[r2SCAN+rVV10] Cl/Si0.5Ge0.5(100)-(2×1) (two Cl per dimer, one on each atom), reaction Cl* + Si2H6 → SiH3* + SiH3Cl, A = 1.22 nm² per cell (remark: one random arrangement of the alloy): length of the new Si-Ge bond in the product = 2.39 Å